## Sr2Au6InAl (C2/m)
DFT (r2SCAN) results
N(EF): 0.41 per eV per atom

## Ba2AgAu3 (Fmmm)
DFT (r2SCAN) results
perceptual lightness L*: 75
redness (a*): 0.00
CIELAB yellow-blue coordinate b*: 10
CIELAB chroma: 10

## YAgGa2Al2 (P-3m1)
DFT (r2SCAN) results
⟨q_Bader⟩(Y): 1.57 e
⟨q_Bader⟩(Ag): -0.71 e
⟨q_Bader⟩(Ga): -1.56 e
⟨q_Bader⟩(Al): 1.13 e

## Nb3WCr8 (P3m1)
DFT (r2SCAN) results
ħω_p: 1.84 eV
vF,rms: 1.39 ×10⁵ m/s
figure of merit ρ0λ: 21.7 ×10⁻¹⁶ Ω m²
ωp,min: 1.63 eV
largest principal value of ωp: 1.94 eV
ρλ product along the best axis: 19.8 ×10⁻¹⁶ Ω m²

## Li4Pb3O8 (R-3m)
DFT (r2SCAN) results
E_above_hull: 45 meV/atom
E_coh: 3.91 eV atom⁻¹
calculated density: 6.84 g/cc
formation energy with SOC: -1.366 eV atom⁻¹

## Co2InBr8 (C2/m)
r²SCAN+U+rVV10 results
⟨q_Bader⟩(Co): 1.09 e
⟨q_Bader⟩(In): 1.51 e
⟨q_Bader⟩(Br): -0.46 e

## Cs2MnRhH6 (P-3m1)
DFT (r2SCAN) results
formation energy from the elements: -0.27 eV atom⁻¹

## PrAlSi2 (P-3m1)
DFT (r2SCAN) results
unscreened Drude plasma energy: 3.83 eV
unscreened plasma energy (minimum over polarisation directions): 1.87 eV
energy of the lowest plasmon mode: 14.92 eV
solar absorptance αs (opaque): 46 %
luminous transmittance of a 10 nm thick film: 23 %
hyperbolic bandwidth: 0.46 eV